Simulation summary

* Cs3F2Cl (P-3m1): hybrid DFT (HSE06) computed minimum direct energy gap 6.277 eV
* Co5CuGa4 (#123), (110) face, t_film = 8.0 Å: HSE12s average DOS within approximately ±0.2 eV of the Fermi level 0.212 states/eV per atom, electron spin polarization in an energy window around E_F 4.48 %, highest spin moment of any atom 1.911 μB
* AlSc4Zn3 (#166), neutral Sc antisite on the Zn site (ScZn) (site 1 of 2), supercell size: 32 atoms: DFT (r2SCAN) average DOS within approximately ±0.4 eV of the Fermi level 0.822 states/eV per atom
* Pt3S5Te (#8), freestanding sheet, 2L: r2SCAN+D3(BJ) cleavage energy E_cl 0.48 J m⁻²